DFT results

trigonal InVNAs in P3m1; PBE; density: 5.666 g/cm3; mean nearest-neighbour (NN) spacing: 2.269 Å; unit-cell edge length a: 3.179 Å; c-axis lattice parameter: 8.526 Å; mean distance d_avg of the 3 nearest atoms from the V site: 1.876 Å
trigonal ordered In0.5Ga0.5N in P3m1; LDA; formation enthalpy: -0.43 eV atom⁻¹